Computed values

1. GaAl2AsSb2 (space group I-4m2), (100) surface, 8.5 Å film: PBEsol+D3(BJ) E_vac − E_CBM 4.13 eV
2. BaAlSnH, film with its surfaces parallel to the (11-20) planes, about 11 Å thick (on the ordered crystal's own axes), with I for the outermost H: mTASK E_vac − E_CBM 3.03 eV
3. In2Se5 (space group I4/m), (100) surface, 10.9 Å film: BLYP+D3 E_vac − E_CBM 4.23 eV
4. LiCdPSe4 (space group I-4), (100) surface, 12.4 Å film: HSE06 hybrid DFT E_vac − E_CBM 3.57 eV
5. Na2Li2PbSb2, film with its surfaces parallel to the (10-11) planes, about 8 Å thick (on the ordered crystal's own axes): WC E_vac − E_CBM 3.04 eV
6. Al3P2Sb (space group Imm2), (100) surface, 12.1 Å film: r2SCAN meta-GGA E_vac − E_CBM 4.27 eV
7. γ′-GaSe, freestanding sheet, 1 layer: rev-vdW-DF2 E_vac − E_CBM 4.24 eV; vs measured: GaSe (phase not stated): electron affinity = 3.35 eV
8. CoAsTe (space group P213), (001) surface, 14.8 Å film: DFT (PBEsol) E_vac − E_CBM 4.64 eV
9. InTaOBr4 (space group C2), freestanding sheet, 2 layers: r²SCAN+rVV10 E_vac − E_CBM 5.16 eV
10. In2AlAs3 (space group C2), (100) surface, 6.3 Å film: SOGGA E_vac − E_CBM 4.66 eV
11. CaZnSbH (space group R3m), (11-20) surface, 6.4 Å film: DFT (PBEsol) E_vac − E_CBM 3.45 eV
12. LiSn3BiTe5 (space group R3m), (11-20) surface, 8.8 Å film: DFT (PBEsol) E_vac − E_CBM 4.02 eV